Computed values

H-transfer step from adsorbed CHOH to the Ir(100) surface, CHOH* → COH* + H* / RPBE//rev-vdW-DF2 (remark: not checked against measurements) / ΔE of reaction with adsorbates at infinite separation: -0.51 eV
a Si dangling bond (backed by two Ge and one O) near the interface of HfO2/SiO2 on Si0.75Ge0.25(001) strained to Si, 0.4 Å into the Si0.75Ge0.25 from interface 4, the lower (001) face of Si0.75Ge0.25 against SiO2, total charge 0, reaction: Si-H + H2S → Si-SH + H2 / HISS (remark: one path at one site in one model; more than one step, with one saddle converged; not checked against measurements) / activation energy of the forward reaction: 1.75 eV
4H-SiC in P6$_3$mc, #186, pair made of As at the Si position and F at the C position, 4H polytype, charge +1, spin 1/2, on the hexagonal site of Si and the quasi-cubic site of C, about C1 symmetry, nucleus: C with 3 Si at 1.87 to 1.89 Å and 1 As at 2.00 Å, 4.96 Å from the atom with the most spin / HSE06 / ¹³C Fermi contact term a: 40.3 MHz / anisotropic ¹³C HFC A$_{aniso}$ (A∥ = A$_{iso}$ + 2A_aniso): 4.42 MHz / spin density integrated over the atom's Voronoi cell: 0.051 electrons / PAW-sphere s spin population of the atom: 0.006 electrons / N$_p$↑ − N$_p$↓ in the atom's PAW sphere: 0.025 electrons
monoclinic HfO$_2$, pair made of Zr at the Hf position and an interstitial N atom, charge +2, spin 1/2, about C1 symmetry, nucleus: Zr with 7 O at 2.07 to 2.29 Å and 1 N at 2.40 Å, part of the defect, 2.4 Å from the atom with the most spin / DD-PBE0 on HSE06 geometries (remark: the isotropic part is numerically unsure by about 3 MHz; the isotropic part lacks core polarization) / ⁹¹Zr isotropic hyperfine coupling constant: 5.47 MHz
clean (110) face of GaP, neutral Be atom on Ga's site, surface supercell of 1.25 nm² / r²SCAN+rVV10 / bond-averaged d(Be–host) for Be in the surface atomic layer: 2.13 Å / average Be–host bond length for Be in the second atomic layer: 2.21 Å / avg. Be-host bond length (Be in atomic layer 3): 2.21 Å / ⟨d(Be–host)⟩, layer 4: 2.21 Å / average Be–host bond length for Be in the sixth atomic layer: 2.21 Å
entrance-channel complex of the gas-phase WH$_2$(O)F$_2$ + AlH$_3$ → WH$_3$(O)F + AlH$_2$F exchange reaction, spin-zero state / ωB97X-D3(BJ) / entropy minus the summed entropies of the isolated reactants, all at 1 bar and 298 K: -154.8 J/(mol K) / length of the additional W-Al bond between the two reactants: 2.78 Å / order of the additional tungsten-aluminum bond between the two reacting species from Mayer analysis: 0.27 / length of the additional O-Al bond between the two reactants: 1.85 Å / order of the additional oxygen-aluminum bond between the two reacting species from Mayer analysis: 0.68 / sum of Hirshfeld charges on the atoms of the first reactant: -0.07 e
reaction Hf(N(CH3)2)3(NH2)* + H* → Hf(N(CH3)2)2(NH2)* + HN(CH3)2* on Hf/N-terminated HfN(100) / harmonic transition-state theory on r²SCAN+rVV10//rev-vdW-DF2 (remark: the same calculation in rev-vdW-DF2 missed its lab check on barriers; a much lower path may exist) / log10 of the forward reaction rate per site in s⁻¹ at unit coverages and 200 °C: -15.2 / log10 of the forward reaction rate per site in s⁻¹ at unit coverages and 300 °C: -10.2 / log10 of the forward reaction rate per site in s⁻¹ at unit coverages and 400 °C: -6.7 / 300 °C reverse rate constant per site at unit coverages, log10(k/s⁻¹): 2.4
adsorbate-free Mo (110) facet, Cl atom (bonded to Al, and to Mo of the surface) of intact adsorbed AlMeCl2, adsorption density 0.89 nm⁻² / r²SCAN ΔSCF on r²SCAN+rVV10 geometries (remark: not checked against measurements; at best metastable, as a reacted form is lower) / core-level Cl 2p3/2 binding-energy shift (relative to Cl bonded to Al in gaseous AlMeCl2, after adding the adsorbate-free surface's work function): -2.32 eV / initial-state part of the Cl 2p3/2 shift (relative to Cl bonded to Al in gaseous AlMeCl2, after adding the adsorbate-free surface's work function): 0.68 eV / final-state (screening) part of the Cl 2p3/2 shift (relative to Cl bonded to Al in gaseous AlMeCl2, after adding the adsorbate-free surface's work function): -3.00 eV
bare Rh(111), ordered monolayer of the amine C4H11N (R-NH2 → RNH2*, R = butyl), 4.6 molecules per nm², 2 per cell / optB88-vdW on rev-vdW-DF2 geometries (remark: not checked against measurements; noisy by about 0.05 eV) / substrate work function before coating: 5.46 eV
amorphous oxide with a metal composition of In:Ga:Zn = 2:1:3, In atom (bonded to 6 O at 2.13 to 2.25 Å), quenched sample no. 3, free of defects / HSE06 on r²SCAN geometries (remark: such values missed their lab check, which had only other elements; a learned potential made the glass) / ¹¹⁵In C_Q: 161 MHz
the reaction Sc(acac)3* + H* → Sc(acac)2* + Hacac* on Sc/Si-terminated ScSi(010) (axes c < a < b), Hacac: acetylacetone (enol), acac: acetylacetonate / harmonic transition-state theory on RPBE//rev-vdW-DF2 / log10 of the forward reaction rate per site in s⁻¹ at unit coverages and 200 °C: -16.5 / log10 of the forward reaction rate per site in s⁻¹ at unit coverages and 300 °C: -11.3 / log10 of the forward reaction rate per site in s⁻¹ at unit coverages and 400 °C: -7.6 / 300 °C reverse rate constant per site at unit coverages, log10(k/s⁻¹): -8.6
reaction Ru(acac)(CO)2* → Ru(CO)2* + acac* on Al/Ru-terminated RuAl(110), acac: acetylacetonate / rev-vdW-DF2 (remark: this method puts whole depositions too far uphill) / ΔE of reaction with adsorbates at infinite separation: -0.32 eV
CaF2 in Fm-3m, La on Ca's site, net spin 0 μB at charge -1 and 1 μB at charge -2 / HISS (remark: a lower electronic state was found; such values missed their lab check) / Franck–Condon shift d$_{FC}$ in charge state -1, from the geometry of charge state -2: 1.17 eV / mean number of phonons emitted (Huang–Rhys factor) on relaxing in charge state -1 from the charge -2 geometry: 25 / effective mode energy in charge state -1, one-dimensional -1/-2 configuration coordinate: 39 meV / Franck–Condon shift d$_{FC}$ in charge state -2, from the geometry of charge state -1: 1.15 eV / mean number of phonons emitted (Huang–Rhys factor) on relaxing in charge state -2 from the charge -1 geometry: 25 / effective mode energy in charge state -2, one-dimensional -1/-2 configuration coordinate: 39 meV
the gas-phase abstraction Al(CH3CH(CH3)O)(CH3)2 + O → Al(CH3CH(CH2)O)(CH3)2 + OH / r²SCAN-D4//ωB97X-D3(BJ) / heat of reaction ΔH at 298 K: -26.4 kJ/mol
the reaction Cu(dmap)2* → Cu(CH3N(CH3)CH2C(CH3)O)(dmap)* + H* on Al-terminated θ-CuAl2(001) precovered with 5.5 C2H5 per nm², 1.83 nm² cell, dmap: 1-dimethylamino-2-propoxide / RPBE//rev-vdW-DF2 (remark: the surface itself rearranges; the layer rearranges into a higher form than its reference, and a lower one may exist; an adsorbed state may be short-lived; it may split as it lands; the reactant is unbound in this method, so this means little) / activation energy from the adsorbed reactant: 2.22 eV
GeSe in the amorphous state, one Ar atom, solute at rest in its lowest-energy site in one amorphous cell, centred 3.42 Å from the nearest atom of the solute-free host, minimum solute–host separation r(Ar–Se) = 3.55 Å / r²SCAN+rVV10 (remark: a learned potential made the glass) / guest harm. vib. freq. (highest, glass fixed): 80 cm⁻¹ / rigid-host harmonic frequency ω of guest mode 2 (in descending order of frequency): 70 cm⁻¹ / 3rd highest guest harmonic frequency in the frozen-host approximation: 60 cm⁻¹
methyl-terminated OSG (SiCOH) with Me/Si = 1.0 (Si$_{22}$C$_{22}$O$_{33}$H$_{66}$ cell), reaction Si-CH3 + H2S → Si-SH + CH4 of one molecule with one Si-CH3 bond, arithmetic mean across 3 typical bonds / PBE0-D3(BJ) on r²SCAN+rVV10 geometries (remark: barely checked against measurements; the glass is a bond-switching model; probably about 0.2 eV too low, to judge by coupled cluster on molecules) / relative TS energy ΔE$_{TS}$ (w.r.t. the gas-phase reactant and guest-free glass): 2.36 eV / reaction barrier measured from the molecule's most stable state beside the bond: 2.62 eV
amorphous In-Zn mixed oxide with a molar In-to-Zn ratio of 2:1, Zn atom (bonded to 4 O; 3.46 Å from the defect) at an O vacancy holding two H (charge 0; as two H on metals; the missing O was bonded to 4 In; nearest metals In at 2.1 Å, In at 2.3 Å, In at 2.4 Å, In at 2.8 Å and Zn at 3.7 Å) / r2SCAN (remark: not checked against measurements; a learned potential made the glass; with the core hole its sign may differ) / initial-state Zn 1s binding energy relative to the average for zinc in the defect-free film: 0.27 eV / initial-state chemical shift of the Zn 1s XPS binding energy from the same atom's defect-free value: -0.03 eV
TS1 structure for attack of H$_3$PO$_4$ on TaO(OH)$_2$-OTaO(OH)$_2$ (a molecular model of Ta$_2$O$_5$) leading to Ta–O cleavage in water, no further explicit waters, etchant at 1 mol/L, a path on which the metal first binds the new group; at this point: Ta-O forms / ωB97M-V/SMD//B3LYP-D4 / Ta-O WBO (bond to leaving group): 0.86 / charge of the central Ta in Knizia's intrinsic atomic orbital scheme: 2.04 e / leaving O atom charge (IAO): -0.81 e / bond order (Wiberg) of the nascent Ta–O bond: 0.03
hydroxylated (0001) surface of α-Al$_2$O$_3$ with a bridging OH density of 15.3 nm⁻², reaction O-H* + Co(iPr-amd)2 → O-Co(iPr-amd)* + HiPr-amd (first ligand exchange; iPr-amd = N,N'-diisopropylacetamidinato), surface supercell of 1.37 nm² / r²SCAN+rVV10 (remark: crowded by its periodic images) / d(H–N) at the TS (bond formed): 1.34 Å / d(Co–O) at the TS (bond formed): 2.18 Å / d(O–H) at the TS (bond cleaved): 1.21 Å / transition-state interatomic distance of the Co–N bond broken in the reaction, smaller of two values: 2.01 Å / R(Co-N) in the transition-state geometry, longer of the two bonds broken: 2.87 Å / lower bound on the imaginary frequency of the transition state: 991 cm⁻¹
extra tin atom in amorphous SiO$_2$ with an OH content of one group per six Si atoms, q = 0, cell-to-cell mean / PBEsol on r²SCAN geometries (remark: not checked against measurements; the glass is a bond-switching model; a lower path may be missing) / E$_m$ (10 Å, from lowest-energy site): 2.32 eV
H–Si(110) (one Si–H bond per top-layer atom), O atom (bonded to Ru; one of 2 alike) of intact adsorbed RuO4, adsorption density 0.80 nm⁻² / r²SCAN on r²SCAN+rVV10 geometries (remark: at best metastable, as a reacted form is lower; a bond of the surface opens; less sure, as electrons probably drifted into a level that the hole pulls down) / O Bader charge (core-hole state, incl. hole charge): -0.46 e / ΔN$_{Bader}$ of the adsorbate (core-hole state minus ground state, overestimates charge transfer): 0.68
YF$_3$(010) plus one YF$_3$ unit, reaction Y(acac)2* + F* + Hacac(g) → Y(acac)3* + HF(g) at the added Y atom (originally bonded to 6 F), cell area 1.66 nm² / RPBE//r²SCAN+rVV10 (remark: not checked against measurements) / reaction energy of ligand uptake: 1.05 eV
gaseous AlHF, name: fluorohydridoaluminium / G0W0@ωB97X-D3(BJ)//ωB97X-D3(BJ) (remark: not checked against measurements) / BE of occupied level 1 (levels counted from the highest, degeneracies grouped): 8.8 eV / BE of occupied level 2 (levels counted from the highest, degeneracies grouped): 12.6 eV / BE of occupied level 3 (levels counted from the highest, degeneracies grouped): 13.5 eV / BE of occupied level 4 (levels counted from the highest, degeneracies grouped): 15.0 eV / BE of occupied level 5 (levels counted from the highest, degeneracies grouped): 16.6 eV / BE of occupied level 6 (levels counted from the highest, degeneracies grouped): 35.9 eV